First-principles data

Al4PAsSb2 [P3m1]
functional: GGA-PBEsol
VRH shear modulus G: 32.51 GPa
Hill-averaged Young's modulus: 83.27 GPa
C11: 110.4 GPa
C12: 42.45 GPa
C13: 33.18 GPa

O6PbSr2Ti [Fm-3m]
functional: SevenNet-l3i5 (machine-learned potential)
VRH shear modulus G: 63.69 GPa
Hill-averaged Young's modulus: 166.3 GPa
C11: 245.0 GPa
C12: 91.75 GPa
C44: 56.29 GPa
ν_H: 0.306

Pb2Pd2ScTa [R3m]
functional: PET-OMat-S (machine-learned potential)
VRH shear modulus G: 38.23 GPa
Hill-averaged Young's modulus: 102.4 GPa
C11: 162.9 GPa
C12: 81.58 GPa
C13: 75.20 GPa
C33: 168.7 GPa

ordered CrP0.5As0.5 [P-6m2]
functional: PET-OMat-S (machine-learned potential)
VRH shear modulus G: 53.39 GPa
Hill-averaged Young's modulus: 122.8 GPa
C11: 79.24 GPa
C12: 19.03 GPa
C13: 61.74 GPa
C33: 181.9 GPa

ordered Sc0.25In0.25Al0.5N [Pm]
functional: PET-MAD-S 1.6 (machine-learned potential)
VRH shear modulus G: 76.43 GPa
Hill-averaged Young's modulus: 199.2 GPa

TaVP2 [Pmm2]
functional: PET-MAD-S 1.6 (machine-learned potential)
VRH shear modulus G: 117.4 GPa
Hill-averaged Young's modulus: 287.4 GPa
ν_H: 0.224
longitudinal sound speed in the polycrystalline material: 6.269 km/s
transverse sound velocity v_t of the polycrystalline aggregate: 3.740 km/s
Debye temperature derived from elastic moduli: 505.1 K

Al5As2NP2 [R3m]
functional: PET-MAD-S 1.6 (machine-learned potential)
VRH shear modulus G: 36.18 GPa
Hill-averaged Young's modulus: 95.24 GPa
C11: 124.9 GPa
C12: 80.11 GPa
C13: 43.49 GPa
C33: 196.4 GPa

Pb4SSe3 [Pmm2]
functional: LDA
remark: doubtful
VRH shear modulus G: 33.16 GPa
Hill-averaged Young's modulus: 84.25 GPa
ν_H: 0.270

Al6Cu2Ir [P2/m]
functional: PET-OMAD-S (machine-learned potential)
VRH shear modulus G: 53.59 GPa
Hill-averaged Young's modulus: 138.5 GPa
ν_H: 0.293
longitudinal sound speed in the polycrystalline material: 5.778 km/s
transverse sound velocity v_t of the polycrystalline aggregate: 3.128 km/s
Debye temperature derived from elastic moduli: 410.7 K

anti-Ruddlesden-Popper OSb2Sr4
functional: SevenNet-l3i5+D3(BJ) (machine-learned potential)
VRH shear modulus G: 20.00 GPa
Hill-averaged Young's modulus: 51.93 GPa
C11: 76.32 GPa
C12: 30.09 GPa
C13: 25.48 GPa
C33: 71.97 GPa

Cu7LiO4 [C2/m]
functional: MACE-MPA-0 (machine-learned potential)
VRH shear modulus G: 11.81 GPa
Hill-averaged Young's modulus: 34.13 GPa

Co2Fe2Mn [Fmmm]
functional: MEAM (force field)
remark: doubtful: it relaxed to a cell whose proportions differ from the given one's by over 8%
VRH shear modulus G: 43.61 GPa
Hill-averaged Young's modulus: 121.4 GPa
ν_H: 0.392
longitudinal sound speed in the polycrystalline material: 5.452 km/s
transverse sound velocity v_t of the polycrystalline aggregate: 2.302 km/s
Debye temperature derived from elastic moduli: 343.5 K